Computed values

Compound & Space group & System & Method & Result \\
\hline
TaCo$_6$Ga & Fm-3m & (110) surface & r2SCAN meta-GGA & vacuum work function 4.48 eV \\
CaPtH6 & #166 & - & r2SCAN meta-GGA & modulus of rigidity 27 GPa; modulus of elasticity 68 GPa \\
Tl$_2$InTaS$_5$ & I4/m & - & r2SCAN meta-GGA & ΔE$_f$ -0.78 eV/atom \\
MgPtSn$_2$ & C2 & - & r2SCAN meta-GGA & ΔE$_f$ -0.42 eV/atom \\